| Crystal | Case | Method | Remark | Energy of the exchange reaction between the bare film and HF, evolving H₂O, per O replaced by 2 F (negative if exothermic) [eV] | IE shift vs. bare film (from bulk Ev, avg. of both faces) [eV] |
|---|---|---|---|---|---|
| a free-standing (001) film of 2 cation layers cut from monoclinic (P21/c) ZrO2 | with 2 × (O replaced by 2 F) on each face per 27 Å² cell | one-shot HSE06 on r2SCAN+rVV10 orbitals and geometries | not checked against measurements; the bare film is only metastable | -2.257 | 2.48 |